Calculated properties

## *CH₃C(CH)CH₂ → *CH₂C(CH)CH₂ + *H over Ru(101̄5)
r2SCAN+rVV10//rev-vdW-DF2 results
remark: the same calculation in rev-vdW-DF2 missed its lab check
forward activation barrier from the adsorbed reactant: 0.02 eV

## *AlHCl₂ → *AlCl₂ + *H over Ni(111)
RPBE//rev-vdW-DF2 results
remark: the saddle is mainly another motion than the bond's breaking
forward activation barrier from the adsorbed reactant: 0.15 eV
transition-state energy relative to the gas-phase reactant: -0.51 eV

## the reaction CHOH* → CH* + OH* on Si-terminated MnP-type RhSi(011) (axes b < a < c)
RPBE//rev-vdW-DF2 results
forward activation barrier from the adsorbed reactant: 0.61 eV

## *SiH₃ → *SiH₂ + *H over W(110)
r2SCAN+rVV10//rev-vdW-DF2 results
remark: the same calculation in rev-vdW-DF2 missed its lab check
forward activation barrier from the adsorbed reactant: 0.05 eV

## reaction MeCpH* → (MeCp)* + H* on Rh(111), MeCpH: 1-methylcyclopentadiene
RPBE//rev-vdW-DF2 results
forward activation barrier from the adsorbed reactant: 0.39 eV
transition-state energy relative to the gas-phase reactant: -0.26 eV

## cleavage of CH₂C(CH₂)N* into CH₂CN* and CH₂* on δ-Ni₂Si(100) terminated by Ni (axis convention b < a < c)
r2SCAN+rVV10//rev-vdW-DF2 results
remark: the same calculation in rev-vdW-DF2 missed its lab check
forward activation barrier from the adsorbed reactant: 1.36 eV

## Si₂Cl₆* → SiCl₂SiCl₃* + Cl* on the Si-terminated (101̄1) surface of hexagonal MoSi₂
rev-vdW-DF2 results
remark: this method missed its lab check
forward activation barrier from the adsorbed reactant: 0.65 eV
transition-state energy relative to the gas-phase reactant: 0.09 eV

## CHNH₂* fragmentation step giving NH₂* + CH* on a CoAl(110) slab with an Al/Co mixed termination
r2SCAN+rVV10//rev-vdW-DF2 results
remark: the same calculation in rev-vdW-DF2 missed its lab check; the slab's lower magnetic state isn't used
forward activation barrier from the adsorbed reactant: 0.70 eV

## the reaction Mo((CH3)3CN)2(N(CH3)2)* → Mo((CH3)3CN)(N(CH3)2)* + (CH3)3CN* on Mo(321)
r2SCAN+rVV10//rev-vdW-DF2 results
remark: the same calculation in rev-vdW-DF2 missed its lab check
forward activation barrier from the adsorbed reactant: 0.46 eV

## the reaction SiHCl3* → SiCl3* + H* on Si-terminated Mo5Si3(110)
optB88-vdW//rev-vdW-DF2 results
remark: the same calculation in rev-vdW-DF2 missed its lab check; the saddle is mainly another motion than the bond's breaking
forward activation barrier from the adsorbed reactant: 0.11 eV
transition-state energy relative to the gas-phase reactant: -0.36 eV

## splitting of CH₃C(O)₂CHC(CH₃)O* into co-products CH₃C(CH)O* and CH₃C(O)O* on the (0001) face of cobalt
RPBE//rev-vdW-DF2 results
forward activation barrier from the adsorbed reactant: 0.35 eV

## the reaction [CH3][N]1[SiH]2[N]([CH3])[C]12[CH3]* → cyclo[C(CH3)N(CH3)SiHN(CH3)]* on Ir(111)
RPBE//rev-vdW-DF2 results
remark: a pose with a barely broken bond is lower; it probably has a faster way to split; further bonds break past the saddle
forward activation barrier from the adsorbed reactant: 0.34 eV

## AlH₃Cl* → AlH₃* + Cl* on the Al-terminated Al₃Ta(110) surface
r2SCAN+rVV10//rev-vdW-DF2 results
remark: the same calculation in rev-vdW-DF2 missed its lab check
forward activation barrier from the adsorbed reactant: 0.15 eV

## reaction AlH3(N(CH3)3)* → AlH2(N(CH3)3)* + H* on Al/Ni-terminated NiAl(110) precovered with 1.2 acac per nm², 1.64 nm² cell, acac: acetylacetonate
r2SCAN+rVV10//rev-vdW-DF2 results
remark: the same calculation in rev-vdW-DF2 missed its lab check on clean surfaces' barriers
forward activation barrier from the adsorbed reactant: 0.02 eV
transition-state energy relative to the gas-phase reactant: -2.18 eV

## N–O bond breaking in NO* to yield N* and O* on Si-terminated PtSi(011) (crystal axes b < a < c)
RPBE//rev-vdW-DF2 results
forward activation barrier from the adsorbed reactant: 0.47 eV

## reaction Al(CH3CH(CH3)O)* → Al* + CH3CH(CH3)O* on Al-terminated γ-TiAl(110)
optB88-vdW//rev-vdW-DF2 results
remark: the same calculation in rev-vdW-DF2 missed its lab check; the saddle has no imaginary mode on a rigid slab
forward activation barrier from the adsorbed reactant: 0.72 eV